{"compound": "otherwise H-covered Si(110)", "system": "reaction PH3(g) → PH2* + H* (dissociative adsorption) at two bonded surface atoms (bare Si and bare Si), 1.25 nm² cell", "method": "transition-state theory on HSE06-D3(BJ)//r2SCAN+rVV10 with a CCSD(T) cluster correction", "remark": "r2SCAN+rVV10 missed its lab check on barriers", "log10 r (r in s⁻¹ per free site), from the gas phase at 1 Torr and 400 °C": 3.8, "log10 r (r in s⁻¹ per free site), from the gas phase at 1 Torr and 600 °C": 3.5, "log10 r (r in s⁻¹ per free site), from the gas phase at 1 Torr and 800 °C": 3.3, "log10 r (r in s⁻¹ per free site), from the gas phase at 1 Torr and 1000 °C": 3.2, "log k (base 10, s⁻¹) referenced to the adsorbed state, T = 400 °C": 7.5, "log k (base 10, s⁻¹) referenced to the adsorbed state, T = 600 °C": 8.7}
{"compound": "α-cristobalite SiO2(101) with 4.9 single silanols per nm²", "system": "reaction O-HfCl3* + MeNH2 → O-HfCl2(NHMe)* + HCl (co-reactant's ligand exchange; following O-H* + HfCl4 → O-HfCl3* + HCl; the grafted Hf is bonded to one O and one OH of the surface), 1.63 nm² cell", "method": "transition-state theory on RPBE//r2SCAN+rVV10", "remark": "r2SCAN+rVV10 missed its lab check on barriers; a lower path may exist; the products lie above the transition state; the saddle may be that of another motion", "log10 r (r in s⁻¹ per free site), from the gas phase at 1 Torr and 300 °C": -4.7, "log10 r (r in s⁻¹ per free site), from the gas phase at 1 Torr and 400 °C": -3.5, "log k (base 10, s⁻¹) referenced to the adsorbed state, T = 100 °C": -5.0, "log k (base 10, s⁻¹) referenced to the adsorbed state, T = 200 °C": -0.8, "log k (base 10, s⁻¹) referenced to the adsorbed state, T = 300 °C": 1.9, "log k (base 10, s⁻¹) referenced to the adsorbed state, T = 400 °C": 3.9}